{"compound": "Pb3Sn2SeTe4", "space_group": "I4mm", "method": "r2SCAN meta-GGA", "remark": "doubtful: the gap is so narrow that the bands may be inverted", "harmonic average of the effective mass of holes over crystal directions [m₀]": 0.079}
{"compound": "monoclinic Ge2Hf3SiN8", "space_group": "Pm, monoclinic", "method": "GGA-PBE", "remark": "doubtful", "harmonic average of the effective mass of holes over crystal directions [m₀]": 1.476}
{"compound": "WSSe", "space_group": "P-3m1", "method": "GGA-PBEsol", "harmonic average of the effective mass of holes over crystal directions [m₀]": 0.721}
{"compound": "orthorhombic ordered InSe0.75S0.25", "space_group": "Pmn21, orthorhombic", "system": "sheet, 1L nanosheet", "method": "RPBE+D3", "harmonic average of the effective mass of holes over crystal directions [m₀]": 4.465}
{"compound": "monoclinic Cs2H4AsPO8", "space_group": "Pm, monoclinic", "method": "GGA-PBEsol", "remark": "doubtful", "harmonic average of the effective mass of holes over crystal directions [m₀]": 6.325}
{"compound": "InGa2Al3P6", "space_group": "Cm", "method": "mBJ", "harmonic average of the effective mass of holes over crystal directions [m₀]": 0.339}
{"compound": "triclinic TiZrSnSiO8", "space_group": "P-1, triclinic", "method": "GGA-PBEsol", "harmonic average of the effective mass of holes over crystal directions [m₀]": 1.836}
{"compound": "monoclinic Li2TaNbO6", "space_group": "C2, monoclinic", "method": "GGA-PBE", "harmonic average of the effective mass of holes over crystal directions [m₀]": 1.605}